First-principles data

Crystal & Symmetry & Functional & Calculated E_gap [eV] \\
\hline
Na3CrO8 & I-42m & RS-DDH & 5.1 \\
HfTiSnS6 & Cm & r2SCAN+rVV10 & 0.8 \\